According to r2SCAN, B<sub>2</sub>Ir<sub>5</sub>Mg<sub>2</sub>Mn [#127] has a volume per atom of 12.9 Å³/atom.
According to r2SCAN, FeNa<sub>4</sub>O<sub>4</sub> [#2] has a formation energy per atom of -1.64 eV/atom.
At the r2SCAN+rVV10 level, CdNa<sub>2</sub>PbTe<sub>4</sub> [#82] shows a shortest Cd–Te bond length of 2.81 Å, a shortest Pb–Te bond length of 2.85 Å and a shortest Na–Te bond length of 3.04 Å.
According to r2SCAN, AuLaO<sub>2</sub> [#166] has a formation energy per atom of -2.37 eV/atom.
According to r2SCAN+U+rVV10, KFeBr3 [Pnma] has an electron effective mass m* of 26.00 m_e.
According to r2SCAN+U, AlMoO<sub>6</sub>V [#102] has a G of 133 GPa, a modulus of elasticity of 340 GPa, a Poisson ratio of 0.27, a density of 5.01 g/cc, a bulk modulus of 251 GPa and a universal elastic anisotropy index of 0.81.
According to HSE06, CsF<sub>8</sub>H<sub>2</sub>Ru [#12] has a calculated energy gap of 3.77 eV.
At the r2SCAN level, Ca<sub>2</sub>CoLaSr [#123] shows a Re(ε) at 633 nm of -4.0 and an ε<sub>2</sub> at 633 nm of 14.
According to r2SCAN, Hg<sub>2</sub>Zn<sub>2</sub>O<sub>2</sub>(SO<sub>4</sub>)<sub>2</sub>·H<sub>2</sub>O [#57] has a calculated minimum direct energy gap of 2.70 eV and a calculated E<sub>g</sub>^SOC of 2.66 eV.
At the r2SCAN level, Ca<sub>2</sub>GaGe<sub>3</sub>Ni<sub>4</sub> [#115] shows a color coordinate L* of 81, a CIE a* of 0.00, a CIE b* of 13 and a C* (CIELAB color) of 13.
According to r2SCAN, S<sub>5</sub>SiY<sub>6</sub> [#12] has a formation energy per atom of -2.09 eV/atom.
At the r2SCAN with spin–orbit coupling level, Ca<sub>3</sub>Cl<sub>8</sub>Li<sub>2</sub> [#64] shows a valence-band spin-splitting energy of 0.00 meV, a valence-band spin-splitting strength α<sub>v</sub> of 0.00 eV Å, a spin-orbit-induced spin splitting in the conduction band of 0.00 meV and a conduction-band spin-splitting coefficient α of 0.00 eV Å.